Simulation summary

Formula; Case; Theory; Remark; Initial-state O 1s binding-energy shift (relative to its element's mean in the defect-free film) [eV]; Initial-state O 1s binding-energy shift (relative to the same atom without the defect) [eV]
non-crystalline In-Ga oxide of metal composition In:Ga = 3:1; "O atom (neighbours In at 2.12 Å (which has 5 O), In at 2.12 Å (6 O), In at 2.18 Å (5 O); 2.54 Å from the defect) at an O vacancy holding one H (charge +1; as H on metal; the missing O was bonded to 3 In and 1 Ga; nearest metals Ga at 2.0 Å, In at 2.1 Å, In at 2.2 Å, In at 2.4 Å and In at 3.6 Å)"; r2SCAN; "not checked against measurements; a learned potential made the glass; without the cell's charged background, about 0.2 eV higher per unit of positive charge; with the core hole its sign may differ"; -0.01; 0.45
non-crystalline In–Ga–Zn oxide with [In]:[Ga]:[Zn] = 2:1:3; "O atom (bonded to 1 Ga and 2 Zn; 3.19 Å from the defect) at an O vacancy (charge 0; the missing O was bonded to 2 In and 2 Zn; nearest metals In at 1.6 Å, Zn at 1.8 Å, In at 2.3 Å, Zn at 2.5 Å and Zn at 3.4 Å)"; r2SCAN; "not checked against measurements; a learned potential made the glass; with the core hole its sign may differ"; -0.05; -0.44
non-crystalline In-Ga oxide of metal composition In:Ga = 1:5; "O atom (bonded to 3 Ga; 3.32 Å from the defect) at interstitial H (charge -1; as H on metal; nearest metals Ga at 1.6 Å, In at 2.3 Å, Ga at 3.0 Å, In at 3.1 Å and Ga at 3.2 Å)"; r2SCAN; "not checked against measurements; a learned potential made the glass; usually not the lowest form at this charge; without the cell's charged background, about 0.2 eV higher per unit of positive charge; with the core hole its sign may differ"; 0.01; 0.01
non-crystalline In-Ga oxide of metal composition In:Ga = 1:1; "O atom (bonded to 2 In and 2 Ga; to 1 In and 2 Ga without the defect; 3.94 Å from the defect) at an O vacancy (charge +2; the missing O was bonded to 1 In and 2 Ga; nearest metals In at 2.2 Å, Ga at 2.4 Å, Ga at 2.8 Å, In at 2.9 Å and In at 3.4 Å)"; r2SCAN; "not checked against measurements; a learned potential made the glass; includes a lasting rearrangement of the glass; without the cell's charged background, about 0.2 eV higher per unit of positive charge; with the core hole its sign may differ"; -0.07; -0.12